Simulation summary

* nickel orthovanadate (Ni3V2O8) [Cmce, no. 64]: HSE phonon MFP at 50% of cumulative κL at 300 K from the HSE06 Boltzmann transport equation 64.9 nm, relative contribution of four-phonon processes to the scattering of heat-carrying modes at 300 K, from the Boltzmann transport equation with HSE06 3.3 %
* CaTbRuH6 [F-43m, no. 216]: HSE phonon MFP at 50% of cumulative κL at 300 K from the HSE06 Boltzmann transport equation 44.5 nm, relative contribution of four-phonon processes to the scattering of heat-carrying modes at 300 K, from the Boltzmann transport equation with HSE06 14.0 %
* ordered Mg0.2Hg0.8Te [I-4m2, no. 119]: HSE phonon MFP at 50% of cumulative κL at 300 K from the HSE06 Boltzmann transport equation 52.2 nm, relative contribution of four-phonon processes to the scattering of heat-carrying modes at 300 K, from the Boltzmann transport equation with HSE06 36.2 %
* BaMgCrF7 [P21/c, no. 14]: HSE phonon MFP at 50% of cumulative κL at 300 K from the HSE06 Boltzmann transport equation 21.9 nm, relative contribution of four-phonon processes to the scattering of heat-carrying modes at 300 K, from the Boltzmann transport equation with HSE06 7.0 %
* MnCrF5 [C2/c, no. 15]: HSE phonon MFP at 50% of cumulative κL at 300 K from the HSE06 Boltzmann transport equation 2.4 nm, relative contribution of four-phonon processes to the scattering of heat-carrying modes at 300 K, from the Boltzmann transport equation with HSE06 25.3 %, HSE06 gain in phonon thermal conductivity at 300 K on removing isotope scattering 0.06 %
* NiPdF6 [R-3, no. 148]: HSE phonon MFP at 50% of cumulative κL at 300 K from the HSE06 Boltzmann transport equation 38.2 nm, relative contribution of four-phonon processes to the scattering of heat-carrying modes at 300 K, from the Boltzmann transport equation with HSE06 8.2 %
* Ba2Cu2CoO2S2 [I4/mmm, no. 139]: HSE phonon MFP at 50% of cumulative κL at 300 K from the HSE06 Boltzmann transport equation 7.9 nm, relative contribution of four-phonon processes to the scattering of heat-carrying modes at 300 K, from the Boltzmann transport equation with HSE06 15.2 %
* Magnéli phase tetravanadium heptoxide: HSE phonon MFP at 50% of cumulative κL at 300 K from the HSE06 Boltzmann transport equation 56.4 nm, relative contribution of four-phonon processes to the scattering of heat-carrying modes at 300 K, from the Boltzmann transport equation with HSE06 2.5 %
* Ba3MoN3 [P63/m, no. 176]: HSE phonon MFP at 50% of cumulative κL at 300 K from the HSE06 Boltzmann transport equation 42.0 nm, relative contribution of four-phonon processes to the scattering of heat-carrying modes at 300 K, from the Boltzmann transport equation with HSE06 11.4 %, HSE06 gain in phonon thermal conductivity at 300 K on removing isotope scattering 0.3 %
* CrVO4-type vanadium(III) phosphate [Cmcm, no. 63]: HSE phonon MFP at 50% of cumulative κL at 300 K from the HSE06 Boltzmann transport equation 47.8 nm, relative contribution of four-phonon processes to the scattering of heat-carrying modes at 300 K, from the Boltzmann transport equation with HSE06 3.1 %, κL/κL,bulk for a grain size of 50 nm (HSE06, 300 K) 48 %
* perovskite calcium manganite [Pnma, no. 62]: HSE phonon MFP at 50% of cumulative κL at 300 K from the HSE06 Boltzmann transport equation 35.3 nm, relative contribution of four-phonon processes to the scattering of heat-carrying modes at 300 K, from the Boltzmann transport equation with HSE06 6.6 %, κL/κL,bulk for a grain size of 50 nm (HSE06, 300 K) 61.6 %
* Ti2VO4 [Fdd2]: HSE phonon MFP at 50% of cumulative κL at 300 K from the HSE06 Boltzmann transport equation 37.7 nm, relative contribution of four-phonon processes to the scattering of heat-carrying modes at 300 K, from the Boltzmann transport equation with HSE06 3.1 %
* beta-aluminum titanate: HSE phonon MFP at 50% of cumulative κL at 300 K from the HSE06 Boltzmann transport equation 103.7 nm, relative contribution of four-phonon processes to the scattering of heat-carrying modes at 300 K, from the Boltzmann transport equation with HSE06 9.8 %
* SnV3O8 [P1, no. 1]: HSE phonon MFP at 50% of cumulative κL at 300 K from the HSE06 Boltzmann transport equation 44.5 nm, relative contribution of four-phonon processes to the scattering of heat-carrying modes at 300 K, from the Boltzmann transport equation with HSE06 2.5 %
* double perovskite Sr2NiUO6: HSE phonon MFP at 50% of cumulative κL at 300 K from the HSE06 Boltzmann transport equation 24.1 nm, relative contribution of four-phonon processes to the scattering of heat-carrying modes at 300 K, from the Boltzmann transport equation with HSE06 6.7 %
* TaV2O6 [P1, no. 1]: HSE phonon MFP at 50% of cumulative κL at 300 K from the HSE06 Boltzmann transport equation 56.5 nm, relative contribution of four-phonon processes to the scattering of heat-carrying modes at 300 K, from the Boltzmann transport equation with HSE06 2.7 %, HSE06 gain in phonon thermal conductivity at 300 K on removing isotope scattering 0.04 %
* ScMo2O6 [P21, no. 4]: HSE phonon MFP at 50% of cumulative κL at 300 K from the HSE06 Boltzmann transport equation 54.5 nm, relative contribution of four-phonon processes to the scattering of heat-carrying modes at 300 K, from the Boltzmann transport equation with HSE06 4.1 %, HSE06 gain in phonon thermal conductivity at 300 K on removing isotope scattering 1.07 %
* HfNbO4 [I41md]: HSE phonon MFP at 50% of cumulative κL at 300 K from the HSE06 Boltzmann transport equation 36.8 nm, relative contribution of four-phonon processes to the scattering of heat-carrying modes at 300 K, from the Boltzmann transport equation with HSE06 6.6 %, κL/κL,bulk for a grain size of 50 nm (HSE06, 300 K) 55.8 %
* Hg3SeS2 [Cc, no. 9]: HSE phonon MFP at 50% of cumulative κL at 300 K from the HSE06 Boltzmann transport equation 8.1 nm, relative contribution of four-phonon processes to the scattering of heat-carrying modes at 300 K, from the Boltzmann transport equation with HSE06 46.1 %
* ordered Ta1.5Nb0.5S3 [P6322, no. 182]: HSE phonon MFP at 50% of cumulative κL at 300 K from the HSE06 Boltzmann transport equation 195.4 nm, relative contribution of four-phonon processes to the scattering of heat-carrying modes at 300 K, from the Boltzmann transport equation with HSE06 3.1 %